First-principles data

Calculations on an O atom (bonded to 4 In; 2.80 Å from the defect) at interstitial H (charge -1; as a hydroxyl; nearest metals Ga at 2.5 Å, In at 2.6 Å, In at 2.7 Å, Ga at 2.8 Å and In at 3.5 Å) in amorphous In-Ga oxide (In:Ga = 2:1) with r2SCAN (remark: not checked against measurements; a learned potential made the glass; it may ionize in a larger cell; metals trap two of the electrons, and in HSE06 such forms are almost never as stable as charge +1; without the cell's charged background, about 0.2 eV higher per unit of positive charge; with the core hole its sign may differ) yield an initial-state contribution to the O 1s binding energy shift from the average over O atoms in the defect-free film of -0.19 eV and an initial-state O 1s core-level shift (CLS) from the same atom's binding energy in the pristine structure of 0.18 eV.
With PBEsol, we obtain for Ru_4 on OH-covered monoclinic HfO₂(1̄11) (terminal OH: 2.3 nm⁻², bridging OH: 2.3 nm⁻²) (minimum-energy configuration found, non-reacted with the surface) (remark: the same calculation in r2SCAN+rVV10 missed its lab check; rests on an intact structure that is metastable against reacting with the surface) a formation energy per atom relative to the bulk metal of 3.10 eV, an average energy per atom needed to remove all atoms of the cluster from the surface to vacuum as free atoms of 4.67 eV and a dissociation energy into adsorbed 2-atom and 2-atom clusters of 3.16 eV.
Calculations on K at the Al position (K_{Al}) in AlInP₂ (P4̄m2) (Δμi = 0 for all elements, relative to the elemental phases) with HSE06 (remark: not checked against measurements) yield a lowest-formation-energy charge state at midgap of -2 e, a formation energy (charge +1, Fermi level at VBM) of 4.08 eV, a formation energy (charge -1, Fermi level at VBM) of 5.01 eV and a formation energy (charge -2, Fermi level at VBM) of 6.09 eV.
With r2SCAN+rVV10//rev-vdW-DF2, we obtain for the elementary step Si₃H₈(ads) → SiH₃SiH₂SiH₂(ads) + H(ads) on CsCl-structured RuSi(110) terminated by both Ru and Si, at PF₃ precoverage of 3.1 nm⁻² (slab area 0.97 × 10⁻¹⁴ cm² per cell) (remark: the same calculation in rev-vdW-DF2 missed its lab check on clean surfaces' barriers; an adsorbate has partly split; it may split as it lands; the top lies below the separated reactants or products) an ETS − EIS, with the adsorbed reactant as initial state of -0.06 eV.